Calculated properties

formula & case & theory & remark & interatomic distance between bonded Si and F atoms [angstrom] & shortest Si–Si bond [angstrom] & maximum Si–Si bond length [angstrom] \\
\hline
Si(111), with one F on each top Si atom & surface Si atom (bonded to F and 3 Si; 1.6 Å below the surface's top heavy atom; one of 9 alike) & r2SCAN+rVV10 & an idealized termination & 1.60 & 2.34 & 2.35 \\